Simulation summary

At the GGA-PBEsol level, the (100) surface of PtNiAl2 (I4/mmm) (10.4 Å film) shows a near-Fermi-level density of states (DOS, window half-width ≈ 0.2 eV) of 0.408 states/eV per atom.

According to GGA-PBE, hcp Al (P63/mmc) has a near-Fermi-level density of states (DOS, window half-width ≈ 0.2 eV) of 0.430 states/eV per atom.